compound & symmetry & system & functional & remark & H − H(Pmn21) [meV atom⁻¹] \\
\hline
HAuO2 & Pnnm & at 10 GPa & SCAN & doubtful: it includes the strain energy of another functional's geometry & 12.30 \\